crystal	symmetry	case	functional	density of states within about 0.4 eV of the Fermi energy [states/eV per atom]
WTiMo2S8	No. 25	scandium on the molybdenum site (Sc(Mo)) (site 2 of 2), substituted fraction x = 1/4	MS0	0.232
Cr3Si-type Mo3Al	-	ruthenium on the molybdenum site (Ru(Mo)), substituted fraction x = 1/24	GGA-PBEsol	0.479
YZrAs	No. 129	phosphorus on the arsenic site (P(As)), substituted fraction x = 1/8	WC	0.810
L10 AuCu	P4/mmm	Zn substituting for Cu, 1 in 16	optB88-vdW	0.289
WPd7	No. 139	-	HSE06	0.543
NbRh	No. 51	cobalt on the rhodium site (Co(Rh)) (site 2 of 2), substituted fraction x = 1/12	HSE06	0.720
Ti9ZnIn2	P4/mmm	neutral Ti vacancy (site 2 of 4), 24-atom cell	optB88-vdW	1.329
ordered PtS0.8Se0.6Te0.6	No. 1	neutral sulfur-on-selenium antisite defect (S(Se)) (site 3 of 3), supercell size: 30 atoms	r²SCAN+D3(BJ)	0.225
BaPd2GeAs	No. 139	neutral palladium vacancy (V(Pd)) (5-fold site), supercell size: 30 atoms	r²SCAN+rVV10	0.406
TaPtSSe3	No. 156	chlorine on the selenium site (Cl(Se)) (site 3 of 3), substituted fraction x = 1/12	rVV10	0.466
HfNbV2C4	No. 160	-	r²SCAN+D3(BJ)	0.385
Cu3Sn	No. 194	yttrium on the tin site (Y(Sn)), substituted fraction x = 1/6	r²SCAN+SOC	0.285